When ZrSc2Fe3Pt6 (space group C2/m, monoclinic) is calculated with r²SCAN+rVV10 (remark: doubtful: it includes the strain energy of another functional's geometry), the mixing enthalpy with respect to P4/mmm ScFePt2 and P4/mmm ZrFePt2 is -10.14 meV atom⁻¹.